low-density amorphous structure of InGaZnO₄ at 5.24 grams per cubic centimetre, H atom (neighbours Zn at 1.68 Å (which has 3 O), Ga at 1.69 Å (4 O); nearest O at 2.33 and 2.41 Å) at an O vacancy with one H 2.5 Å away (charge 0; as H on metal; the missing O was bonded to 1 In, 1 Ga and 1 Zn; the metals nearest to the vacant site are In at 2.0 Å, Zn at 2.2 Å, In at 2.6 Å, Ga at 3.1 Å and Zn at 3.1 Å) | LAK on r2SCAN geometries (remark: a learned potential made the glass; this form is never the stable one in HSE06) | s-channel spin population in the atom's projector augmented-wave sphere 0.010 electrons